Calculated properties

Q: What does hybrid DFT (HSE06) give for IrRuP in F-43m?
A: The computed band gap is 0.00 eV.